First-principles data

We ran r2SCAN+rVV10 on ordered Sn₀.₅Ge₀.₅S₀.₂₅Te₀.₇₅ (Pm, #6) and found that its formation energy per atom is -0.20 eV per atom. When LiLaS₂ (P-3m1, #164) is calculated with DFT (r2SCAN), the formation energy per atom is -2.01 eV per atom. We ran BEEF-vdW on LaAg₃Al (Cm, #8) and found that its formation energy per atom is -0.23 eV per atom. We ran r2SCAN+rVV10 on AgCuAu₂ (Pmm2, #25) and found that its formation energy per atom is -0.01 eV per atom. When TlGaSSe (R3m, #160) is calculated with optB88-vdW (remark: doubtful: it includes the strain energy of another functional's geometry), the formation energy per atom is -0.36 eV per atom. When Al6GaP3As4 (R3m) is calculated with SevenNet-l3i5 (machine-learned potential), the formation energy per atom is -0.54 eV per atom. We ran DFT (PBEsol) on Cs₂PtI₂Br₂ (Pmm2, #25) and found that its formation energy per atom is -1.21 eV per atom. We ran MS2 on ordered Mg₀.₂Hg₀.₈S₀.₂Te₀.₈ (Imm2, #44) (remark: doubtful: it includes the strain energy of another functional's geometry) and found that its formation energy per atom is -0.35 eV per atom. We ran SevenNet-l3i5 (machine-learned potential) on AgRhS2 (P3m1) and found that its formation energy per atom is -0.25 eV per atom. When CuAlSeS (Cm, #8) is calculated with MS-B86bl, the formation energy per atom is -0.53 eV per atom. When Be2Zn3S4Se (I-4m2) is calculated with DFT (PBEsol), the formation energy per atom is -0.86 eV per atom. We ran DFT (PBEsol) on Ta2VB4 (Immm) and found that its formation energy per atom is -0.80 eV per atom. When ordered Zr₀.₅Ti₀.₂₅Hf₀.₂₅O₂ (Imm2, #44) is calculated with DFT (PBEsol), the formation energy per atom is -3.42 eV per atom. When KSrRhF₆ (P312, #149) is calculated with DFT (PBEsol), the formation energy per atom is -2.60 eV per atom. We ran DFT (r2SCAN) on HfV₃Ru₄ (P4/mmm, #123) (remark: doubtful) and found that its formation energy per atom is -0.40 eV per atom. When Ba2H2O2ClBr (P3m1) is calculated with DFT (PBEsol), the formation energy per atom is -2.14 eV per atom. When CoGaSn (F-43m) is calculated with DFT (r2SCAN), the formation energy per atom is -0.01 eV per atom. When Ti₆CN₅ (P-31m, #162) is calculated with DFT-LDA, the formation energy per atom is -1.86 eV per atom. We ran MACE-MPA-0 (machine-learned potential) on Ta₃Rh (Pm-3n, #223) and found that its formation energy per atom is -0.32 eV per atom. We ran DFT (PBEsol) on LaPtIrP₂ (I-4m2, #119) and found that its formation energy per atom is -0.91 eV per atom. We ran DFT (r2SCAN) on Al₅NAs₄ (R3m, #160) and found that its formation energy per atom is -0.55 eV per atom. We ran MS2 on HfTi₂S₆ (C2/m, #12) (remark: doubtful: it includes the strain energy of another functional's geometry) and found that its formation energy per atom is -1.51 eV per atom. We ran DFT (PBEsol) on pilsenite (Bi4Te3) (R-3m) and found that its formation energy per atom is -0.16 eV per atom. We ran DFT (r2SCAN) on ordered Mg₀.₈Zn₀.₂Se (R3m, #160) and found that its formation energy per atom is -1.33 eV per atom.